Computed values

Q: What does LAK on r2SCAN geometries give for an O atom (bonded to 2 In and 1 Ga; 2.90 Å from the defect) at an O vacancy (charge +2; the missing O was bonded to 1 In, 1 Ga and 2 Zn; nearest metals Zn at 1.9 Å, Ga at 2.0 Å, Zn at 2.4 Å, In at 2.5 Å and Ga at 3.2 Å) in amorphous InGaZnO4 (remark: such values missed their lab check; a learned potential made the glass)?
A: The quadrupole coupling C_Q of ¹⁷O is 5.60 MHz.

Q: What does transition-state theory on RPBE with r2SCAN+rVV10's prefactor give for one adsorbed Re atom on an Ir(111) substrate (remark: the same calculation in r2SCAN+rVV10 missed its lab check on barriers)?
A: The rate per path of hopping in the easiest direction (25 °C) is 5.9 s⁻¹, the rate per path of hopping in the easiest direction (100 °C) is 1500 s⁻¹, the rate per path of hopping in the easiest direction (250 °C) is 800000 s⁻¹ and the rate per path of hopping in the easiest direction (400 °C) is 2.6e+07 s⁻¹.